Calculated properties

r2SCAN+rVV10 run on orthorhombic As2BaMgSn (Cmc21, #36) finished: number of electrons in occupied 5p states per Ba atom = 6.0, band center ε_5p − E_VBM of occupied Ba states = -13.43 eV, number of electrons in occupied 5s states per Sn atom = 1.7, band center ε_5s − E_VBM of occupied Sn states = -6.35 eV, number of electrons in occupied 5p states per Sn atom = 2.4, number of electrons in occupied 4s states per As atom = 1.7
r²SCAN run on β-ammonium lithium sulfate (Pna21, #33) finished: number of electrons in occupied 2p states per O atom = 5.0, band center ε_2p − E_VBM of occupied O states = -2.52 eV
r²SCAN run on tetragonal AuGe5Y8 (I-4, #82) finished: number of electrons in occupied 4p states per Ge atom = 3.3, Ge 4p-band center vs. EF (occupied states) = -1.92 eV
r2SCAN+rVV10 run on tetragonal Cl4FPa (I4/m, #87) finished: number of electrons in occupied 6d states per Pa atom = 1.7, band center ε_6d − E_VBM of occupied Pa states = -2.44 eV, number of electrons in occupied 5f states per Pa atom = 1.5, band center ε_5f − E_VBM of occupied Pa states = -1.17 eV, number of electrons in occupied 3p states per Cl atom = 5.2, band center ε_3p − E_VBM of occupied Cl states = -1.18 eV